First-principles data

Calculations on Ca₂Pt₄AuSi₃ in P-4m2, tetragonal with DFT-r2SCAN yield a real relative permittivity (n² − k²) at 633 nm of -8.4 and an optical dielectric constant (imaginary part, 633 nm) of 15. Calculations on Ti₅Ge₄ in Pnma, orthorhombic with DFT-r2SCAN yield a 11 component of the elastic stiffness tensor in Voigt notation of 255 GPa, a 12 component of the elastic stiffness tensor in Voigt notation of 76.4 GPa, a 13 component of the elastic stiffness tensor in Voigt notation of 77.0 GPa, a 22 component of the elastic stiffness tensor in Voigt notation of 268 GPa, a 23 component of the elastic stiffness tensor in Voigt notation of 80.2 GPa and a 33 component of the elastic stiffness tensor in Voigt notation of 257 GPa. With DFT-r2SCAN, we obtain for TiRh5 in Cmmm a titanium 3d density of states at the Fermi energy per eV per titanium atom of 0.56 and a rhodium 4d density of states at the Fermi energy per eV per rhodium atom of 1.04. Calculations on Zr₃NiS in Pnma, orthorhombic with DFT-r2SCAN yield a V/N of 18.5 A^3/atom.